Calculated properties

r²SCAN+rVV10 gives the reaction O-H* + MoO2(acac)2 → O-MoO(OH)(acac)2* (MoO2(acac)2 = bis(acetylacetonato)dioxomolybdenum) on hydroxylated m-ZrO$_2$($\bar{1}$11) slab carrying 4.5 bridging OH per nm² (1.33 nm² cell) (remark: crowded by its periodic images) a H–O separation at the saddle point for the bond that forms of 1.22 Å, a Mo–O separation at the saddle point for the bond that forms of 1.97 Å, an O–H separation at the saddle point for the bond that breaks of 1.19 Å and a lower limit on the imaginary-mode wavenumber at the TS of 1283 1/cm.
r²SCAN+rVV10 gives the reaction C2H5O* + H2 → EtOH + H* at a full inhibitor layer of ethanol (bound by EtOH → C2H5O* + H*; 5.1 per nm²) on bare (001) face of TiSi$_2$ in the C54 structure (Strukturbericht notation) (1.57 nm² cell) (remark: the reference surface relaxed to a lower form; the slab has a lower form; the surface rearranged as it relaxed) a H–O separation at the saddle point for the bond that forms of 1.40 Å, a H-H separation in the transition state, bond broken in the reaction of 0.88 Å, an O–Ti separation at the saddle point for the bond that breaks of 1.96 Å, a lower limit on the imaginary-mode wavenumber at the TS of 720 1/cm and a zero-point vibrational energy (ZPVE) correction to the transition-state energy vs separated reactants of 0.09 eV.
r²SCAN+rVV10 predicts that the reaction Ru(cymene)(chd·H)* + H2 → RuH(cymene)(chd·H)* + H* (with that H on an atom that held the fragment) on product state of O-H* + Ru(cymene)(chd) → O-Ru(cymene)(chd·H)* on amorphous SiO$_2$ with 4.1 OH per nm² (1.45 nm² cell) (remark: one patch of a glass that a learned potential made; the precursor's own reaction is doubtful; the slab has a lower form) has a H–O separation at the saddle point for the bond that forms of 1.76 Å, a Ru–H separation at the saddle point for the bond that forms of 2.24 Å, a H-H separation in the transition state, bond broken in the reaction of 0.78 Å and a lower limit on the imaginary-mode wavenumber at the TS of 345 1/cm.
r²SCAN+rVV10 predicts that the reaction Ru(EtCp)* + H2 → RuH(EtCp)* + H* (with that H on an atom that held the fragment) on amorphous WO3 with 4.1 OH per nm² (a model of tungsten's native oxide), carrying the product of O-H* + Ru(EtCp)(dmpd) → O-Ru(EtCp)* + Hdmpd (1.46 nm² cell) (remark: one patch of a glass that a learned potential made; the precursor's own reaction is doubtful; the reference surface relaxed to a lower form) has a H–O separation at the saddle point for the bond that forms of 1.09 Å, a Ru–H separation at the saddle point for the bond that forms of 1.69 Å, a H-H separation in the transition state, bond broken in the reaction of 1.29 Å and a lower limit on the imaginary-mode wavenumber at the TS of 611 1/cm.
r²SCAN+rVV10 predicts that the reaction O-H* + MoO2(acac)2 → O-MoO2(acac)* + Hacac (MoO2(acac)2 = bis(acetylacetonato)dioxomolybdenum) on Cu$_2$O(100) with 5.6 bridging OH/nm² (model of native copper oxide) (1.43 nm² cell) (remark: crowded by its periodic images; the saddle covers only part of the step) has a H–O separation at the saddle point for the bond that forms of 1.83 Å, a Mo–O separation at the saddle point for the bond that forms of 2.20 Å, an O–H separation at the saddle point for the bond that breaks of 0.98 Å, a Mo-O interatomic distance at the TS geometry (shorter of two bonds broken in the reaction) of 2.08 Å, a longer of the two scissile Mo–O bond lengths in the TS geometry of 2.83 Å and a lower limit on the imaginary-mode wavenumber at the TS of 74 1/cm.
r²SCAN+rVV10 predicts that the reaction C6H11O* + H* → C6H12O at a full inhibitor layer of 3-hexyne (bound by hexyne + H* → C6H11*; 2.8 per nm²) on (0001) surface of wurtzite CoO bearing 5.7 bridging OH groups per square nanometre, representing cobalt native oxide (1.40 nm² cell) (remark: the saddle may be that of another motion) has a H–O separation at the saddle point for the bond that forms of 0.97 Å, an O–H separation at the saddle point for the bond that breaks of 2.78 Å, a C–Co separation at the saddle point for the bond that breaks of 2.51 Å, an O–Co separation at the saddle point for the bond that breaks of 2.26 Å, a lower limit on the imaginary-mode wavenumber at the TS of 321 1/cm and a ZPE contribution to the barrier height of -0.03 eV.
r²SCAN+rVV10 gives the reaction N-H* + Cu(hfac)2 → N-Cu(hfac)* + Hhfac (Cu(hfac)2 = bis(hexafluoroacetylacetonato)copper) on amorphous Si3N4 with 4.3 NH2 and 4.3 NH per nm² (2.33 nm² cell) (remark: an unconfirmed saddle; one patch of a glass that a learned potential made; the saddle may be that of another motion; the slab has a lower form) a H–O separation at the saddle point for the bond that forms of 1.03 Å, a Cu–N separation at the saddle point for the bond that forms of 1.82 Å, a N–H separation at the saddle point for the bond that breaks of 1.67 Å, a Cu-O interatomic distance at the TS geometry (shorter of two bonds broken in the reaction) of 2.52 Å, a longer of the two scissile Cu–O bond lengths in the TS geometry of 3.11 Å and a lower limit on the imaginary-mode wavenumber at the TS of 57 1/cm.
r²SCAN+rVV10 predicts that the reaction MoOF3* + H2 → MoHF3(OH)* on amorphous Al2O3 with 7.2 OH per nm², carrying the product of O-H* + MoOF4 → O-MoOF3* + HF (1.11 nm² cell) (remark: one patch of a glass that a learned potential made; the slab has a lower form) has a H–O separation at the saddle point for the bond that forms of 1.24 Å, a Mo–H separation at the saddle point for the bond that forms of 1.83 Å, a H-H separation in the transition state, bond broken in the reaction of 1.07 Å and a lower limit on the imaginary-mode wavenumber at the TS of 1560 1/cm.
r²SCAN+rVV10 predicts that the reaction C8H18O3P* + H2 → OctPO3H2 + H* at a full inhibitor layer of octylphosphonic acid (bound by OctPO3H2 → PC8H18O3* + ½ H2; 5.0 per nm²) on clean TiN(100) (1.78 nm² cell) (remark: the saddle may be that of another motion) has a H–O separation at the saddle point for the bond that forms of 0.97 Å, a H-H separation in the transition state, bond broken in the reaction of 3.45 Å, an O-Ti interatomic distance at the TS geometry (shorter of two bonds broken in the reaction) of 2.06 Å, a longer of the two scissile O–Ti bond lengths in the TS geometry of 2.23 Å, a lower limit on the imaginary-mode wavenumber at the TS of 265 1/cm and a zero-point vibrational energy (ZPVE) correction to the transition-state energy vs separated reactants of 0.16 eV.
r²SCAN+rVV10 predicts that the reaction C8H18O3P* + H2 → OctPO3H2 + H* at a full inhibitor layer of octylphosphonic acid (bound by OctPO3H2 → PC8H18O3* + ½ H2; 5.4 per nm²) on clean (111) facet of Cu (1.48 nm² cell) has a H–O separation at the saddle point for the bond that forms of 1.32 Å, a H-H separation in the transition state, bond broken in the reaction of 0.95 Å, a smallest of the 3 scissile oxygen–copper bond distances at the transition state of 2.09 Å, a longest oxygen–copper distance in the transition state among the 3 such bonds broken in the reaction of 2.96 Å, a lower limit on the imaginary-mode wavenumber at the TS of 862 1/cm and a zero-point vibrational energy (ZPVE) correction to the transition-state energy vs separated reactants of 0.07 eV.
r²SCAN+rVV10 predicts that the reaction O-H* + Hf(OtBu)4 → O-Hf(OtBu)3* + tBuOH (Hf(OtBu)4 = tetrakis(tert-butoxo)hafnium) on a-InGaZnO$_4$ with an OH site density of 6.9 sites/nm² (2.33 nm² cell) (remark: one patch of a glass that a learned potential made; the slab has a lower form) has a H–O separation at the saddle point for the bond that forms of 1.15 Å, a Hf–O separation at the saddle point for the bond that forms of 2.05 Å, an O–H separation at the saddle point for the bond that breaks of 1.28 Å, a Hf–O separation at the saddle point for the bond that breaks of 2.16 Å, a lower limit on the imaginary-mode wavenumber at the TS of 449 1/cm and a zero-point vibrational energy (ZPVE) correction to the transition-state energy vs separated reactants of 0.03 eV.
r²SCAN+rVV10 predicts that the reaction MoO2Br* + H2 → MoHOBr(OH)* on amorphous HfO2 with 6.7 OH per nm², carrying the product of O-H* + MoO2Br2 → O-MoO2Br* + HBr (1.19 nm² cell) (remark: one patch of a glass that a learned potential made) has a H–O separation at the saddle point for the bond that forms of 1.19 Å, a Mo–H separation at the saddle point for the bond that forms of 1.93 Å, a H-H separation in the transition state, bond broken in the reaction of 1.12 Å and a lower limit on the imaginary-mode wavenumber at the TS of 1431 1/cm.